Si hopping along C(for Si²⁺)-O-Ge(for Si³⁺) at a Si(111)/SiO2 interface, model A (across 12: Si-O-Si 135°) by PET-MAD (a learned potential, repeats: 2x2x1) -> formation energy relative to the atom in crystalline Si 0.858 eV, migration barrier 2.46 eV